DFT results

SevenNet-l3i5 (machine-learned potential) predicts that MgSnN$_{2}$ in #156 has an average volume per atom of 14.5 Å³ per atom.
DFT-PBEsol predicts that AuPdSn$_{2}$ in #162 (at a pressure of 4 GPa) has a length of lattice vector a of 7.121 Å, a unit cell dimension c of 5.531 Å, a volumetric mass density of 11.09 g/cm3, a mean NN distance of 2.739 Å, a min. Au–1NN distance of 2.737 Å and a longest Au–neighbour distance in the first coordination sphere of 2.765 Å.
DFT-PBE gives Zr$_{5}$Al$_{2}$C$_{3}$ in #166 a volumetric mass density of 5.464 g/cm3, a mean NN distance of 2.444 Å, a length of lattice vector a of 3.332 Å, a unit cell dimension c of 51.79 Å and a Zr-site bond distance averaged over the first neighbor shell of 2.316 Å.
PBE+U predicts that GdOs$_{2}$As$_{2}$ in #129 has a length of lattice vector a of 4.315 Å and a unit cell dimension c of 9.807 Å.
GFN1-xTB (tight binding) gives AlP in #187 an average volume per atom of 18.2 Å³ per atom.
DFT (LDA) predicts that a sheet of Zn3FeBr8 has a work function φ of 5.41 eV.
PET-OMat-S (machine-learned potential) predicts that IrCo$_{2}$NiSi$_{8}$ in #160 has a heat of formation of -0.43 eV atom⁻¹.
MACE-MPA-0 (machine-learned potential) gives Ag$_{2}$GeO$_{2}$ in #15 (uniaxial strain ∥ [001]: +2%) an average volume per atom of 16.6 Å³ per atom.
DFT-PBE gives In4Ga2Sb3As3 in P-4m2 (+3% uniaxial strain along [110], other dimensions held) a calculated E$_{g}$ of 0.00 eV.
DFT-PBEsol gives TiNbGe$_{2}$ in #65 an average volume per atom of 16.0 Å³ per atom.
TPSS gives ordered AlAs$_{0.5}$Sb$_{0.5}$ in #160 ((11-20) in-plane biaxial strain of -2%) an energy difference ΔE with respect to the unstrained lattice of 8.463 meV per atom and an average in-plane normal stress (+ tensile, − compressive) of -2.562 GPa.
Experiment gives AlAs (cubic, F-43m) a band gap of 2.16 eV (indirect). PBE0@PBE predicts that wurtzite AlAs in #186 has a calculated E$_{g}$ of 3.05 eV.